Simulation summary

Crystal, Symmetry, Case, Theory, Remark, Result
cubic Y2O3, Ia-3, Al on Y's site next to Si on Y's site, PBE0, -, pair binding energy for Al_Y⁺¹ + Si_Y⁺¹ ⇌ (Al_Y–Si_Y)⁺² (isolated defects minus complex) 0.83 eV; pair binding energy for Al_Y⁰ + Si_Y⁺¹ ⇌ (Al_Y–Si_Y)⁺¹ (isolated defects minus complex) 0.70 eV; pair binding energy for Al_Y⁰ + Si_Y⁻¹ ⇌ (Al_Y–Si_Y)⁻¹ (isolated defects minus complex) 0.46 eV
InP, -, "Al migration by the interstitial mechanism, zinc-blende, charge +1", RPA+ on r2SCAN's orbitals, -, E_mig for diffusion in three dimensions 0.69 eV
Mg2Pt3O8, C2/m, "Dy on Pt's site, site 4h at 0 0.25 0.5, in equilibrium with the phases into which the crystal would decompose", r2SCAN with HSE06 band edges, further charges may be stable, defect formation energy at mid-gap 1.54 eV
anti-K2NiF4-type Bi2Ca4O, -, "Li incorporated on the Ca sublattice (Li_Ca), site 4c at 0 0.5 0", HSE06, -, acceptor ionization energy (0/-1) 0.00 eV; (0/-1) thermodynamic transition level below the conduction band edge 1.43 eV
NbTe4, P4/ncc, "(100) surface, ending in 2 Te over Te", r2SCAN+rVV10, -, change in distance of the outermost Te atoms from the slab midplane on relaxation -0.07 Å
cadmium sulphide, P63mc, "Ag incorporated on the Cd sublattice (Ag_Cd), site 2b at 1/3 2/3 0.25", r2SCAN+rVV10 with HSE06 band edges, further charges may be stable, acceptor ionization energy (0/-1) 0.97 eV; (0/-1) thermodynamic transition level below the conduction band edge 1.21 eV
In3S4, Fd-3m, "neutral In vacancy, site 8a at 0.12 0.12 0.12, In-rich", r2SCAN, "Another defect let the crystal relax to a form that is 10 meV per atom lower, so the crystal may be unstable, though in a metal so small a gain may come from the sampling of k-points", defect formation energy -1.08 eV
RbBSe3, P21/c, "B vacancy (V_B), in the growth that favours it most", r2SCAN+rVV10 with HSE06 band edges, further charges may be stable, energy of formation for net charge +1 with the electron chemical potential at the VBM 1.10 eV; energy of formation for net charge 0 with the electron chemical potential at the VBM 1.28 eV; energy of formation for net charge -1 with the electron chemical potential at the VBM 2.23 eV; energy of formation for net charge -2 with the electron chemical potential at the VBM 4.07 eV; energy of formation for net charge -3 with the electron chemical potential at the VBM 6.19 eV
Cr3Ba2As2O2, I4/mmm, "(100) surface, Cr3Ba2As2O2 termination above Cr3Ba2As2O2", r2SCAN, -, m_loc of the uppermost Cr sites 2.99 μB
IrRu7O16, Immm, "(011) surface, a half layer of Ru termination above O, RuO2, O, Ru, O, RuO2, O, Ru, O and IrO2 and, on the other side, a half layer of Ru termination above O, RuO2, O, Ru, O and IrO2", r2SCAN, -, mean surface excess energy per unit area 1.93 J m⁻²; mean direction-averaged surface stress (tensile positive) -0.3 N/m
anti-post-perovskite V3PN, -, "(001) surface, V termination above N", r2SCAN, -, WF 3.88 eV
SrCuS0.5Te0.5F, P4/nmm, substitutionally disordered alloy, r2SCAN, "The cell didn't keep the structure that is given, since its atoms moved up to 1.4 Å from their sites, so its values are those of a distorted form", heat of formation -2.20 eV/atom
stibnite Sb2S3, Pnma, "(201) surface, ending in half a plane of S over S (out of SbS), Sb (out of SbS), Sb and S and, on the other side, ending in 2 Sb over 2 S, 2 S, S (out of SbS), Sb (out of SbS), Sb, half a plane of S and 2 S", r2SCAN+rVV10, -, mean surface excess energy per unit area 0.29 J m⁻²; mean direction-averaged surface stress (tensile positive) 0.1 N/m
Y2B5, P21/c, "(001) surface, 2 Y termination above B and, on the other side, B termination above Y", r2SCAN, -, mean surface excess energy per unit area 2.24 J m⁻²; mean direction-averaged surface stress (tensile positive) 1.3 N/m
Be2GeSiP4, I-4, "Si on Ge's site, in the growth that favours it most", r2SCAN with HSE06 band edges, -, energy of formation for net charge 0 with the electron chemical potential at the VBM -0.02 eV
Bi2CaF12, P-1, -, r2SCAN+rVV10, -, E_exfol 19.1 meV Å⁻²; exfoliation energy E_exf 33 meV per atom; depth of the monolayer valence band maximum below the vacuum level 11.13 eV